PBE gives the (11-20) face of K2PtC2 in #164 (10.4 Å thick) an electron affinity of 1.6 eV.